First-principles data

cadmium tin phosphide chalcopyrite, Mg incorporated on the Sn sublattice (Mg<sub>Sn</sub>), site fraction 1/8; LDA (remark: doubtful: it includes the strain energy of another functional's geometry); ΔE<sub>sub</sub> 0.66 eV
indium aluminum antimonide In<sub>4</sub>AlSb<sub>5</sub> (I-4), Cd incorporated on the Al sublattice (Cd<sub>Al</sub>), site fraction 1/4; vdW-DF2 (remark: doubtful: it includes the strain energy of another functional's geometry); ΔE<sub>sub</sub> 0.84 eV
hafnium niobium nitride HfNbN<sub>2</sub> (P-6m2), B incorporated on the N sublattice (B<sub>N</sub>) (next to 3 Hf and 3 Nb), site fraction 1/24; PET-MAD-S 1.6 (machine-learned potential); ΔE<sub>sub</sub> 2.22 eV
intermetallic GdAg<sub>2</sub> (I4/mmm), La incorporated on the Gd sublattice (La<sub>Gd</sub>), site fraction 1/9; r²SCAN; ΔE<sub>sub</sub> 0.15 eV
Hf3Cu4Si2 (P-62m), Ni substituting for Cu (12-fold site), 1 in 12; GGA-PBEsol; ΔE<sub>sub</sub> -0.51 eV
Cu<sub>2</sub>C<sub>3</sub>S<sub>3</sub> (P-1), Ge incorporated on the C sublattice (Ge<sub>C</sub>) (site 3 of 3), site fraction 1/12; MS-PBEl (remark: doubtful: it includes the strain energy of another functional's geometry); ΔE<sub>sub</sub> 2.24 eV
Fe3Si (Fm-3m), V substituting for Si, 1 in 8; r2SCAN+rVV10 (remark: doubtful); ΔE<sub>sub</sub> 0.45 eV
scandium copper silicide ScCu<sub>2</sub>Si<sub>2</sub> (I4/mmm), Zr incorporated on the Sc sublattice (Zr<sub>Sc</sub>), site fraction 1/5; SG4; ΔE<sub>sub</sub> -0.02 eV